formula	case	method	remark	position of the 5th of 6 absorption peaks at the O K edge [eV]	position of the 6th of 6 absorption peaks at the O K edge [eV]
low-density amorphous InGaZnO4 (5.53 g/cm³)	O atom (neighbours Zn at 1.91 Å (which has 4 O), Zn at 2.04 Å (4 O), In at 2.18 Å (6 O), In at 2.25 Å (5 O)), defect-free quenched configuration #1, spectral broadening 1 eV, measured ZnO peak used as the energy calibration standard	LAK with a full core hole on r²SCAN geometries	such values missed their lab check; a learned potential made the glass	542.0	545.9